Simulation summary

Within RPBE//rev-vdW-DF2, the reaction SiH3SiH* → SiH3* + SiH* on Si-terminated Mo3Si(110) (remark: an adsorbate has partly split) is found to have an activation barrier from the adsorbed reactant of 0.47 eV.